Calculated properties

According to r2SCAN+rVV10, Sn2LaO3I in Pmma, No. 51 has a V/N of 20.5 Å³ per atom. According to HSE06, Ba4O3Cl2 in P-3m1 has a calculated direct gap Eg^dir of 2.68 eV. At the GW (G0W0 from r2SCAN) level, AlRbO2 in I-42d, No. 122 shows a calculated electronic band gap of 7.08 eV. According to drift-diffusion with the PBEsol/HSE06 barrier, TiN-gated HfO2/SiO2 (t_HfO2 = 2.4 nm, t_SiO2 = 0.7 nm, Sc ×1 in cap plane, W ×4 in contact plane, O ×2 in 2nd plane) has a transistor threshold voltage VTH of 0.277 V and a channel sheet carrier density of 5.74 10¹²/cm².